Co2Pt5Pd3Si5 (space group R3m) was studied in PET-OMat-S (machine-learned potential), where its elastic constant C11 equals 144.8 GPa, its elastic constant C12 equals 131.9 GPa, its elastic constant C13 equals 144.4 GPa, its elastic constant C33 equals 197.2 GPa and its elastic constant C44 equals 69.65 GPa.
Within HSE06, Cu1 In1 O6 Sn2 (space group R3) (-4.5% strain applied along the [0001] axis) (remark: doubtful) is found to have a calculated smallest direct gap of 0.449 eV.